Computed values

At the optB88-vdW//rev-vdW-DF2 level, atomic Ti adsorbed on Si-terminated C54-TiSi2(111) (remark: the same calculation in rev-vdW-DF2 missed its lab check) shows a ΔEf (reference: Ti(s)) of -0.22 eV.
At the r2SCAN+rVV10//rev-vdW-DF2 level, Rh(cyclo[CH2CHCHCHCHCH]) adsorbed on Rh(111) (remark: the same calculation in rev-vdW-DF2 missed its lab check; the slab's lower magnetic state isn't used) shows an E_form (ref. Rh(s), CH4(g), H2(g)) of 6.16 eV.
At the HSE06 level, interstitial chlorine in amorphous indium gallium zinc oxide (In:Ga:Zn = 2:1:1) (at a site where it rests at charge -1 as a chloride ion, with Cl bonded to In at 2.62 Å, In at 2.65 Å, In at 2.77 Å, In at 2.96 Å, In at 2.97 Å, Fermi level at the conduction band minimum, against ½Cl2) (remark: a learned potential made the glass; not checked against measurements; one site in one model) shows an energy of formation for charge state -1 of -0.11 eV.
At the HSE06 (relaxed in HSE06) level, an interstitial O2 molecule in amorphous In-Ga-Zn oxide (In:Ga:Zn = 1:1:2) (site beside a cavity, triplet O2 when q = 0, no metal–O bond at either end, n-type limit with EF at the CBM, vs. O2 gas) (remark: a learned potential made the glass; not checked against measurements, and a related check on crystals missed; without dispersion; one site in one model) shows an energy of formation for charge state 0 of 1.32 eV, an energy of formation for charge state -1 of 0.93 eV and an energy of formation for charge state -2 of 0.55 eV.
According to optB88-vdW//rev-vdW-DF2, Rh(CH2CHCH2)2 adsorbed on Si-terminated MnP-type RhSi(011) (axes b < a < c) (remark: the same calculation in rev-vdW-DF2 missed its lab check) has an E_form (ref. Rh(s), CH4(g), H2(g)) of 4.65 eV.
According to optB88-vdW//rev-vdW-DF2, CH3CH2CHC(ads) on NiAl(110) with Al/Ni termination (remark: the same calculation in rev-vdW-DF2 missed its lab check) has an E_form using CH4 gas and H2 gas as references of 3.64 eV.
According to r2SCAN+rVV10//rev-vdW-DF2, the SiCl adsorbate on Mo(111) (remark: the same calculation in rev-vdW-DF2 missed its lab check) has an energy of formation from SiH4(g), HCl(g) and H2(g) of -2.91 eV.
According to rev-vdW-DF2, the CH2C(O)CHCHC(CC)CC adsorbate on Ru(10-11) (remark: this method missed its lab check) has an energy of formation from CH4(g), H2O(g) and H2(g) of 8.96 eV.
According to r2SCAN, O interstitial defect in amorphous InGaZnO4, cooling rate = 3 K/ps (at a site where it rests at charge 0 as a peroxide ion, with O bonded to Ga at 2.04 Å, Zn at 2.13 Å, In at 2.27 Å, and O bonded to In at 2.16 Å, In at 2.20 Å, Fermi level at the conduction band minimum, against ½O2) (remark: a learned potential made the glass; not checked against measurements, and a related check on crystals missed; one site in one model; includes a lasting rearrangement of the glass) has an energy of formation for charge state 0 of 0.49 eV.
According to r2SCAN, an N vacancy near the interface of Si4O5N2 on Si(001) (1.7 Å into the amorphous Si4O5N2 from interface 1, at a site bonded to 3 Si, Fermi level at the VBM of Si, against N2 molecules) (remark: one site in one model; not converged with the cell's size; not checked against measurements) has a formation energy for a defect charge of -1 of 4.95 eV.
According to rev-vdW-DF2, CH3CH(CH3)NCH(ads) on NiSi(111) with Ni/Si termination (remark: this method missed its lab check) has an energy of formation from CH4(g), NH3(g) and H2(g) of 2.38 eV.
At the optB88-vdW//rev-vdW-DF2 level, C2 adsorbed on Co/Si-terminated CoSi(100) precovered with 15.4 Si per nm² (1.17 nm² cell) (remark: the same calculation in rev-vdW-DF2 missed its lab check on clean surfaces; the surface itself rearranges) shows an E_form using CH4 gas and H2 gas as references of 3.61 eV and an adsorption energy difference from the bare surface (positive if weaker) of -0.39 eV.
At the DD-PBE0 level, Cl on O's site in amorphous Ga-Zn oxide (Ga:Zn = 5:1) (at an O site originally bonded to Ga at 1.84 Å, Ga at 1.92 Å, Ga at 1.96 Å, Fermi level at the conduction band minimum, against ½Cl2 and ½O2) (remark: a learned potential made the glass; not checked against measurements; one site in one model) shows an energy of formation for charge state +1 of 3.57 eV and an energy of formation for charge state -1 of 3.35 eV.
According to r2SCAN, one F atom replacing one O atom in amorphous In-Ga-Zn oxide (In:Ga:Zn atomic ratio 4:1:1) (O position with first-shell In at 2.08, 2.12, 2.13 Å in the undefected host, EF at the CB minimum, (1/2)F2 and (1/2)O2 as energy references) (remark: a learned potential made the glass; not checked against measurements; one site in one model) has an energy of formation for charge state +1 of -1.75 eV.
According to optB88-vdW//rev-vdW-DF2, CH3CH2CH2 surface species on a NiSi2(111) slab with silicon termination (remark: the same calculation in rev-vdW-DF2 missed its lab check) has an E_form using CH4 gas and H2 gas as references of 0.90 eV.
According to RPBE//rev-vdW-DF2, CH3C* on Si-terminated t-MoSi2(112) (remark: the same calculation in rev-vdW-DF2 missed its lab check) has an E_form using CH4 gas and H2 gas as references of 2.04 eV.
At the HSE06 level, an O vacancy near the interface of amorphous Al2O3 on amorphous InGaZn4O7 (1.9 Å into the amorphous Al2O3 from interface 1, at a site bonded to 4 Al, Fermi level at the VBM of amorphous InGaZn4O7, against O2 molecules) (remark: one site in one model; not converged with the cell's size; a lower structure may be missing; not checked against measurements) shows a formation energy for a defect charge of +2 of -1.95 eV.
At the optB88-vdW//rev-vdW-DF2 level, AlCl3F adsorbed on Al/Rh-terminated RhAl(110) (remark: the same calculation in rev-vdW-DF2 missed its lab check; some starts fell apart, so it may be short-lived) shows an energy of formation from Al(s), HCl(g), HF(g) and H2(g) of -6.70 eV.
At the optB88-vdW//rev-vdW-DF2 level, Ta(CH3O)N adsorbed on the N termination of epsilon-TaN(10-11) (remark: the same calculation in rev-vdW-DF2 missed its lab check) shows a formation energy referenced to solid Ta and gas-phase CH4, H2O, NH3 and H2 of -1.90 eV.
According to r2SCAN, interstitial hydrogen near the interface between amorphous HfO2 and the underlying amorphous In2O3 (0.5 Å from interface 2 in a-HfO2, bonded to 1 O for q = +1 and to 2 In for q = -1, EF at the VBM of a-In2O3, relative to H2 molecules) (remark: one site in one model; its depth differs with its charge; not checked against measurements) has a formation energy for a defect charge of +1 of -2.01 eV and a formation energy for a defect charge of -1 of 3.23 eV.
According to optB88-vdW//rev-vdW-DF2, the CH3CC adsorbate on Ir(111) (remark: the same calculation in rev-vdW-DF2 missed its lab check) has an E_form using CH4 gas and H2 gas as references of 2.88 eV.
At the HISS level, Cl on O's site in amorphous In-Ga oxide (In:Ga = 1:5) (at an O site originally bonded to Ga at 1.85 Å, Ga at 1.86 Å, In at 2.18 Å, Fermi level at the conduction band minimum, against ½Cl2 and ½O2) (remark: a learned potential made the glass; not checked against measurements; one site in one model) shows an energy of formation for charge state +1 of 2.76 eV.
According to rev-vdW-DF2, CH3O adsorbed on Si-terminated Mo3Si(110) (remark: this method missed its lab check) has an energy of formation from CH4(g), H2O(g) and H2(g) of 0.21 eV.
According to r2SCAN, interstitial fluorine in amorphous indium gallium zinc oxide (In:Ga:Zn = 2:2:1) (site where it relaxes to a fluoride ion in charge state -1, d(F–In) = 2.18, 2.46 Å, d(F–Ga) = 2.22 Å, EF = E_CBM, μ_F = ½E(F2)) (remark: a learned potential made the glass; not checked against measurements; one site in one model) has an energy of formation for charge state -1 of -3.35 eV.